{"compound": "hafnium (Hf)", "space_group": "P6₃/mmc", "system": "diffusion of interstitial rhodium", "method": "DFT-r2SCAN", "remark": "this method missed its lab check", "maximum saddle-point energy along the path, referenced to the guest atom on a substitutional site [eV]": 1.71}
{"compound": "tantalum (Ta)", "space_group": "P4₂/mnm", "system": "diffusion of interstitial rhodium", "method": "optB86b-vdW on r2SCAN geometries", "remark": "the same calculation in r2SCAN missed its lab check", "maximum saddle-point energy along the path, referenced to the guest atom on a substitutional site [eV]": 4.32}